{"compound": "single Zr atom on freestanding 1H-MoSe2 monolayer with one Se vacancy in the top Se layer", "method": "r2SCAN+rVV10", "remark": "not checked against measurements; from below, a trap on the path costs more to leave; the highest hop lies on one face, not in the crossing; assumes that the spin changes freely", "barrier to pass through the sheet from where it lands (from above) [eV]": 4.31, "barrier to pass through the sheet from where it lands (from below) [eV]": 0.63}
{"compound": "Pb adatom on a free-standing GaS monolayer containing a single top-layer S vacancy", "method": "rev-vdW-DF2 on r2SCAN+rVV10 geometries", "remark": "not checked against measurements; assumes that the spin changes freely", "barrier to pass through the sheet from where it lands (from above) [eV]": 2.57, "barrier to pass through the sheet from where it lands (from below) [eV]": 1.53}
{"compound": "one Cs atom on free-standing single-layer h-BN from which one hexagonal ring of six atoms is removed", "method": "r2SCAN+rVV10", "remark": "not checked against measurements; leaving the opening costs more", "barrier to pass through the sheet from where it lands [eV]": 0.25}
{"compound": "one Cs adatom on unsupported monolayer 1H-MoS2 with both S sites of one vertical column occupied by O", "method": "r2SCAN+rVV10", "remark": "not checked against measurements", "barrier to pass through the sheet from where it lands [eV]": 12.63}
{"compound": "isolated Cr atom on suspended defect-free single-layer 2H-MoS2, strained 4% biaxially in tension", "method": "r2SCAN+rVV10", "remark": "not checked against measurements; assumes that the spin changes freely", "barrier to pass through the sheet from where it lands [eV]": 1.77}
{"compound": "one H atom on free-standing graphene with a six-atom hole (one ring) whose 6 rim atoms each carry one H", "method": "HSE06-D3(BJ) on r2SCAN+rVV10 geometries", "remark": "r2SCAN+rVV10 missed the one such barrier measured; changing places with one of the sheet's atoms may be far easier; changing places with one of the sheet's atoms is probably far easier; partly strain, at r2SCAN+rVV10's lattice constant", "barrier to pass through the sheet from where it lands [eV]": 2.14, "energy relative to the free atom (at the transition state for passing through) [eV]": 0.18, "energy relative to ½ H2 (at the transition state for passing through) [eV]": 2.44, "energy relative to an adatom on the pristine sheet (at the transition state for passing through) [eV]": 0.95}
{"compound": "Ta adatom on monolayer 1H-MoS2 (free-standing, one S vacancy in the upper face) under 4% biaxial tension", "method": "RPBE on r2SCAN+rVV10 geometries", "remark": "not checked against measurements; from below, a trap on the path costs more to leave; leaving the opening costs more", "barrier to pass through the sheet from where it lands (from above) [eV]": 2.39, "barrier to pass through the sheet from where it lands (from below) [eV]": 0.57}
{"compound": "single Ca atom on unsupported 1H-phase WSe2 monolayer with a W vacancy and three of the Se atoms bonded to it also missing, cut from the upper face", "method": "HSE06+rVV10 on r2SCAN+rVV10 geometries", "remark": "not checked against measurements; leaving the opening costs more", "barrier to pass through the sheet from where it lands (from above) [eV]": 0.81, "barrier to pass through the sheet from where it lands (from below) [eV]": 0.45, "barrier to pass through the sheet from its deepest site [eV]": 0.92}
{"compound": "isolated Hf atom on substrate-free 1T-TiS2 single layer with a cross-layer S vacancy pair on nearest-neighbour top and bottom sites", "method": "RPBE on r2SCAN+rVV10 geometries", "remark": "not checked against measurements; the empty opening is metastable; a trap on the path costs more to leave", "barrier to pass through the sheet from where it lands [eV]": 0.45}
{"compound": "one fluorine atom on free-standing monolayer hexagonal BN with a B monovacancy whose 3 surrounding atoms are replaced by O", "method": "HSE06-D3(BJ) on r2SCAN+rVV10 geometries", "remark": "r2SCAN+rVV10 missed the one such barrier measured; bonds of the sheet break open; partly strain, at r2SCAN+rVV10's lattice constant", "barrier to pass through the sheet from where it lands [eV]": 1.55, "energy relative to the free atom (at the transition state for passing through) [eV]": 0.32, "energy relative to ½ F2 (at the transition state for passing through) [eV]": 1.08, "energy relative to an adatom on the pristine sheet (at the transition state for passing through) [eV]": 1.41}
{"compound": "one Sc atom on free-standing monolayer 1H-MoTe2 with two Te vacancies, one in each face and as close as they can be", "method": "HSE06+rVV10 on r2SCAN+rVV10 geometries", "remark": "not checked against measurements; a trap on the path costs more to leave; leaving the opening costs more", "barrier to pass through the sheet from where it lands [eV]": 0.67}
{"compound": "one Pb atom on free-standing monolayer 1T-SnS2 with two S vacancies, one in each face and as close as they can be", "method": "HSE06+rVV10 on r2SCAN+rVV10 geometries", "remark": "not checked against measurements; a trap on the path costs more to leave", "barrier to pass through the sheet from where it lands [eV]": 1.50}
{"compound": "single Cd adatom on a free-standing pristine GaS monolayer", "method": "HSE06+rVV10 on r2SCAN+rVV10 geometries", "remark": "not checked against measurements", "barrier to pass through the sheet from where it lands [eV]": 2.70}
{"compound": "one Br atom on free-standing monolayer h-BN with a four-atom hole (one B and its three neighbours)", "method": "rev-vdW-DF2 on r2SCAN+rVV10 geometries", "remark": "r2SCAN+rVV10 missed the one such barrier measured; bonds of the sheet break open; partly strain, at r2SCAN+rVV10's lattice constant", "barrier to pass through the sheet from where it lands [eV]": 1.55, "energy relative to the free atom (at the transition state for passing through) [eV]": -0.02, "energy relative to ½ Br2 (at the transition state for passing through) [eV]": 1.22, "energy relative to an adatom on the pristine sheet (at the transition state for passing through) [eV]": 0.57}
{"compound": "single Sr atom on freestanding 1H-MoSe2 monolayer with an Se divacancy formed by removing the top and bottom Se atoms of one column", "method": "rev-vdW-DF2 on r2SCAN+rVV10 geometries", "remark": "not checked against measurements; assumes that the spin changes freely", "barrier to pass through the sheet from where it lands [eV]": 4.49}
{"compound": "one Cl atom on free-standing graphene with a divacancy whose 4 rim atoms are replaced by N", "method": "rev-vdW-DF2 on r2SCAN+rVV10 geometries", "remark": "r2SCAN+rVV10 missed the one such barrier measured; a lower site may be missing; the atom probably desorbs more easily than it passes; partly strain, at r2SCAN+rVV10's lattice constant", "barrier to pass through the sheet from where it lands [eV]": 2.69}
{"compound": "one Zr atom on free-standing monolayer 1T-TiS2 with one S vacancy in the upper face", "method": "HSE06+rVV10 on r2SCAN+rVV10 geometries", "remark": "not checked against measurements; the atom pulls one of the sheet's from its place; a trap on the path costs more to leave; from below, a trap on the path costs more to leave; assumes that the spin changes freely", "barrier to pass through the sheet from where it lands (from above) [eV]": 0.98, "barrier to pass through the sheet from where it lands (from below) [eV]": 0.81}
{"compound": "single Cd atom on free-standing ML 1H-WS2 with a pair of nearest-neighbour vacant S columns", "method": "RPBE on r2SCAN+rVV10 geometries", "remark": "not checked against measurements", "barrier to pass through the sheet from where it lands [eV]": 3.48}
{"compound": "single Si atom on suspended graphene containing a hexavacancy (one C6 ring removed)", "method": "HSE06-D3(BJ) on r2SCAN+rVV10 geometries", "remark": "r2SCAN+rVV10 missed the one such barrier measured; the top is no saddle, but the path's highest minimum; only between two bound sites, not for getting free; leaving the opening costs more; partly strain, at r2SCAN+rVV10's lattice constant", "barrier to pass through the sheet from where it lands [eV]": 0.00}
{"compound": "Zr adatom on a free-standing GaSe monolayer containing a single top-layer Se vacancy", "method": "rev-vdW-DF2 on r2SCAN+rVV10 geometries", "remark": "not checked against measurements; a trap on the path costs more to leave; from below, a trap on the path costs more to leave; assumes that the spin changes freely", "barrier to pass through the sheet from where it lands (from above) [eV]": 2.13, "barrier to pass through the sheet from where it lands (from below) [eV]": 0.22}
{"compound": "isolated Ta atom on suspended defect-free single-layer 2H-WSe2, strained 6% biaxially in tension", "method": "r2SCAN+rVV10", "remark": "not checked against measurements; a trap on the path costs more to leave", "barrier to pass through the sheet from where it lands [eV]": 0.02}
{"compound": "one Nb atom on a free-standing h-BN sheet, one layer thick, with a 21.8° grain boundary built from 5-7 dislocation cores with N-N bonds", "method": "RPBE on r2SCAN+rVV10 geometries", "remark": "not checked against measurements; a trap on the path costs more to leave; from below, a trap on the path costs more to leave; the highest hop lies on one face, not in the crossing", "barrier to pass through the sheet from where it lands (from above) [eV]": 0.99, "barrier to pass through the sheet from where it lands (from below) [eV]": 1.06}
{"compound": "one Cs atom on free-standing monolayer 1H-WSe2 with two neighbouring empty Se columns", "method": "RPBE on r2SCAN+rVV10 geometries", "remark": "not checked against measurements", "barrier to pass through the sheet from where it lands [eV]": 4.22}
{"compound": "one Br atom on free-standing graphene with a divacancy whose 4 rim atoms are replaced by N and O in turn", "method": "r2SCAN+rVV10", "remark": "r2SCAN+rVV10 missed the one such barrier measured; bonds of the sheet break open; the atom probably desorbs more easily than it passes", "barrier to pass through the sheet from where it lands [eV]": 3.18}